PBE0-D3(BJ)//ωB97X-D3(BJ) predicts that Pd–I bond scission on electron attachment to gas-phase PdI giving Pd⁻ and neutral I (remark: not checked against measurements; includes a large, rough spin-orbit shift) has a thermochemical threshold at 0 K of 1.62 eV.
r²SCAN-D4//ωB97X-D3(BJ) predicts that the electron-induced dipolar dissociation of gaseous Co(O)H into H⁻ and CoO⁺ (remark: not checked against measurements) has a thermochemical threshold at 0 K of 10.51 eV.
r²SCAN-D4//ωB97X-D3(BJ) predicts that the gas-phase dissociative ionization e⁻ + RuCp2 → RuCp⁺ + Cp + 2 e⁻ (remark: not checked against measurements) has a thermochemical threshold at 0 K of 11.59 eV.
B2GP-PLYP-D3(BJ)//ωB97X-D3(BJ) predicts that Cl atom elimination from AsClBr₂ upon gas-phase electron capture to leave the AsBr₂⁻ anion (remark: not checked against measurements; a ground state's spin is unsure) has a thermochemical threshold at 0 K of 1.21 eV.